DFT results

Formula & System & Functional & Remark & ΔE_ads per adsorbate (mean, 0.9 nm^-2, negative = exothermic) [eV] & ΔE_ads per adsorbate (mean, 5.6 nm^-2, negative = exothermic) [eV] & ΔE_ads per adsorbate (mean, 11.2 nm^-2, negative = exothermic) [eV] \\
\hline
adsorbed AlF on the (211) surface of rhodium & 1.07 nm² cell & RPBE//rev-vdW-DF2 & not checked against measurements & -3.40 & -3.46 & -3.25 \\